crystal & symmetry & system & theory & result \\
\hline
Sb8Se3 & R-3m & - & r2SCAN & bulk elastic modulus 29 GPa \\
monoclinic Al$_{2}$Ag$_{2}$Te$_{3}$S & C2, #5 & - & HSE06+D3 & volume per atom 26.8 A^3/atom \\
ε-bismuth(III) oxide & - & $\mathrm{Zn_{i}}$ defect & r2SCAN, against HSE06's band edges & donor depth below E$_{c}$ 0.76 eV; ionization energy of the deepest defect level, measured from the nearer band edge 0.76 eV \\
orthorhombic Sc$_{2}$CaS$_{4}$ & Pnma, #62 & - & r2SCAN & energy separation to the next conduction band at the CBM 0.44 eV; minimum energy spacing between the highest and second-highest valence bands near the band edge 0.12 eV; lowest hole effective mass in any crystal direction 0.39 m_0; maximum eigenvalue of the hole effective-mass tensor 2.36 m_0; magnitude of the exchange splitting of the valence band edge 0.00 eV; VB1–VB2 splitting at the VBM 0.22 eV \\
orthorhombic PbAl$_{7}$Cu$_{24}$ & Imm2, #44 & - & LDA & total magnetic moment per atom 0.00 μB/atom \\
monoclinic SbAsSe$_{3}$ & P2$_{1}$/c, #14 & - & r2SCAN+rVV10 & density 5.22 g/cm^3; formation energy ΔE$_{cp}$ relative to the most competing phases 18 meV atom⁻¹; E$_{coh}$ per atom 2.99 eV atom⁻¹ \\
orthorhombic Sc$_{5}$Te$_{2}$ & Cmcm, #63 & (001)-oriented surface & PBEsol & vacuum work function 3.29 eV \\
Sr15Ni16ZrO48 & P1 & - & r2SCAN+U & density 5.37 g/cm^3; formation energy ΔE$_{cp}$ relative to the most competing phases 45 meV atom⁻¹ \\